formula, symmetry, functional, result
CaCu2In, "Pmma, #51", r2SCAN, interband ε2 (3 eV) 7.9; interband ε2 (5 eV) 4.7
Nb4Rh3Ir, "Pmmm, #47", r2SCAN, volume 16 Å³/atom
NiSbAs, "Pmn21, #31", r2SCAN, states at the Fermi level 0.43 per eV per atom
MoRhP, "Pnma, #62", r2SCAN, shear modulus 111 GPa; Young's modulus 290 GPa; Poisson ratio 0.31; density 9.39 g/cm³; hydrostatic bulk modulus 252 GPa; universal anisotropy index 0.53
Sc4Zn3Sn, "R-3m, #166", r2SCAN, mean Bader charge (Sc) 1.40 e; mean Bader charge (Zn) -1.28 e; mean Bader charge (Sn) -1.77 e
ZnPuF5, C2/c, r2SCAN+U, formation energy -3.4 eV/atom
C15H16IN3O5, P-1, r2SCAN+rVV10, "electrons per atom (filled shells, C 2p) 2.7; band centre from the valence band top (filled shells, C 2p) -4.73 eV; electrons per atom (filled shells, H 1s) 0.7; band centre from the valence band top (filled shells, H 1s) -5.09 eV; electrons per atom (filled shells, O 2p) 4.4; band centre from the valence band top (filled shells, O 2p) -3.66 eV"
CePu4Co3, "P4/mbm, #127", r2SCAN, reflectance (450 nm) 60 %; reflectance (550 nm) 60 %; reflectance (633 nm) 62 %; reflectance (650 nm) 62 %
CrI2·2H2O, "C2/m, #12", r2SCAN+U+rVV10, energy above hull 12 meV/atom; density 3.73 g/cm³; formation energy with spin-orbit coupling -0.927 eV/atom
Cu6FeSnS8, F-43m, HSE06, theoretical gap of one spin 1.76 eV
MnPdAs, "P-62m, #189", r2SCAN, mean Bader basin volume (Mn) 12.1 Å³; mean Bader basin volume (Pd) 17.5 Å³; mean Bader basin volume (As) 18.8 Å³
C13H13N5O6, "P-1, #2", r2SCAN+rVV10, electron density of states mass 7.4 m_e; effective density of conduction states at 300 K 5e+20 per cm³; distance to the next conduction band 0.05 eV; hole mass 5.5 m_e; hole density of states mass 7.2 m_e; effective density of valence states at 300 K 4.9e+20 per cm³
SmFeSb3, "Pbcm, #57", r2SCAN, "electrons per atom (filled shells, Sm 5d) 2.3; band centre from the Fermi level (filled shells, Sm 5d) -2.72 eV; electrons per atom (filled shells, Fe 3d) 6.8; band centre from the Fermi level (filled shells, Fe 3d) -2.64 eV; electrons per atom (filled shells, Sb 5s) 1.7; band centre from the Fermi level (filled shells, Sb 5s) -9.50 eV"
Ca4AgGa3, Pmm2, r2SCAN, "electrons per atom (filled shells, Ag 4d) 9.8; band centre from the Fermi level (filled shells, Ag 4d) -5.20 eV; electrons per atom (filled shells, Ga 4s) 1.5; band centre from the Fermi level (filled shells, Ga 4s) -5.96 eV; electrons per atom (filled shells, Ga 4p) 2.9; band centre from the Fermi level (filled shells, Ga 4p) -1.61 eV"
Na(C2H5O2N)(NO3), Cc, r2SCAN, hole mass (along c) 2.6 m_e; hole mass (along b) 2.7 m_e
Ag2Cr3TaS8, "Pmna, #53", r2SCAN, "electrons per atom (filled shells, Ag 4d) 9.7; band centre from the valence band top (filled shells, Ag 4d) -3.69 eV; electrons per atom (filled shells, Cr 3d) 4.7; band centre from the valence band top (filled shells, Cr 3d) -2.42 eV; electrons per atom (filled shells, Ta 5d) 3.4; electrons per atom (filled shells, S 3p) 4.7"